When Au on the Ti site (AuTi) in antiferrodistortive strontium titanate (charge -1, atom: Au with 6 O at 1.99 to 2.34 Å, part of the defect) is calculated with PBEsol ΔSCF on r²SCAN geometries (remark: such values missed their lab check, which had only other elements; the frozen core may make Au's shifts too large), the Au 4f BE shift referenced to the gold-on-titanium defect with charge -3 is 1.67 eV.